First-principles data

compound & space group & system & functional & remark & result \\
\hline
chalcopyrite AgGaS₂ & I-42d, tetragonal & V_S center, at the chemical potential limit most favorable to the defect & r2SCAN with HSE06 band edges & - & formation energy (charge +2, Fermi level at VBM) 0.23 eV; formation energy (charge 0, Fermi level at VBM) 1.58 eV; formation energy (charge -1, Fermi level at VBM) 3.31 eV; formation energy (charge -2, Fermi level at VBM) 5.50 eV \\
MgGa2SnAs4 & I-42m & Tb on Mg's site & r2SCAN+rVV10 with HSE06 band edges & 4f levels left out & (+/0) defect level above the top of the valence band 1.16 eV; (+/0) defect level below the bottom of the conduction band 0.01 eV \\